Simulation summary

formula & space group & theory & magnetic moment [μB/atom] \\
\hline
RuNi$_2$Al & Fm$\bar{3}$m & GGA-PBEsol & 0.27 \\